Computed values

When C (space group Fd-3m) (+3.6% biaxial strain in the (001) plane) is calculated with PET-MAD-S 1.6 (machine-learned potential), the energy relative to the unstrained cell is 46.25 meV/atom and the mean in-plane stress, positive in tension is 35.00 GPa. When Na6PBi (space group P-6m2) (+0.75% biaxial strain in the (0001) plane) is calculated with DFT-PBEsol, the energy relative to the unstrained cell is 0.281 meV/atom and the mean in-plane stress, positive in tension is 0.427 GPa. We ran DFT-PBEsol on the cadmium zinc gallium oxide CdZnGa4O8 (space group F-43m, No. 216) (uniaxially strained by +3% along [001], zero transverse strain) and found that its energy relative to the unstrained cell is 5.540 meV/atom and its uniaxial stress, positive in tension is 6.378 GPa. When Zr2GeSiO8 (space group I-4, No. 82) (uniaxially strained by -3% along [100], zero transverse strain) is calculated with PET-OMAD-S (machine-learned potential), the energy relative to the unstrained cell is 11.92 meV/atom and the uniaxial stress, positive in tension is -12.93 GPa. When wurtzite ZnO (space group P63mc) (+1.5% biaxial strain in the (0001) plane, other dimensions held) is calculated with Tersoff (force field), the energy relative to the unstrained cell is 5.277 meV/atom and the mean in-plane stress, positive in tension is 4.640 GPa. We ran MACE-MPA-0+D3(BJ) (machine-learned potential) on AlPS4 (space group I222) (+1.6% biaxial strain in the (001) plane) (remark: doubtful: it relaxed to a cell whose proportions differ from the given one's by over 8%) and found that its energy relative to the unstrained cell is 2.365 meV/atom and its mean in-plane stress, positive in tension is 0.973 GPa. We ran DFT (r2SCAN) on the copper aluminum gallium oxide Cu2AlGaO4 (space group Imm2, No. 44) ((001) plane strained biaxially by -1%) and found that its energy relative to the unstrained cell is 3.314 meV/atom and its mean in-plane stress, positive in tension is -4.812 GPa. We ran DFT (LDA) on cesium hexafluorotitanate(IV) (space group P-3m1, No. 164) (-1.2% uniaxial strain parallel to [1-100]) and found that its energy relative to the unstrained cell is 0.331 meV/atom and its uniaxial stress, positive in tension is -0.513 GPa. When GeSi3O8 (space group C2, No. 5) ((001) plane strained biaxially by -0.75%) is calculated with PET-OMat-S+D3(BJ) (machine-learned potential), the energy relative to the unstrained cell is 0.306 meV/atom and the mean in-plane stress, positive in tension is -0.483 GPa. When MoGeSi (space group I4mm, No. 107) ((001) plane strained biaxially by +1.5%) is calculated with DFT-PBEsol, the energy relative to the unstrained cell is 8.414 meV/atom and the mean in-plane stress, positive in tension is 6.343 GPa. We ran DFT-PBE on the cerium nickel silicide CeNi4Si (space group Cmmm, No. 65) ((001) plane strained biaxially by +0.75%) and found that its energy relative to the unstrained cell is 1.234 meV/atom and its mean in-plane stress, positive in tension is 1.698 GPa. We ran PET-MAD-S 1.6 (machine-learned potential) on the copper tantalum niobium telluride Cu6TaNbTe8 (space group P-42m, No. 111) ((110) plane strained biaxially by +0.8%) and found that its energy relative to the unstrained cell is 0.723 meV/atom and its mean in-plane stress, positive in tension is 0.521 GPa. When TiWO5 (space group Pmc21) (+0.75% shear strain between [001] and [010]) is calculated with DFT-PBEsol, the energy relative to the unstrained cell is 0.062 meV/atom and the shear stress is 0.162 GPa. When CaPd2Ge2 (space group I4/mmm) (-1.5% biaxial strain in the (001) plane) is calculated with DFT (r2SCAN) (remark: doubtful), the energy relative to the unstrained cell is 2.536 meV/atom. We ran Stillinger-Weber (force field) on Cd3Zn3S5Se (space group Cm, No. 8) ((001) biaxial strain, ε_∥ = +1%, ε_⊥ = 0) and found that its energy relative to the unstrained cell is 2.363 meV/atom and its mean in-plane stress, positive in tension is 1.644 GPa. We ran PET-OMAD-S+D3(BJ) (machine-learned potential) on the tungsten molybdenum sulfide WMoS4 (space group P-6m2, No. 187) ((0001) biaxial strain, ε_∥ = +4.5%, ε_⊥ = 0) and found that its energy relative to the unstrained cell is 60.53 meV/atom and its mean in-plane stress, positive in tension is 12.00 GPa.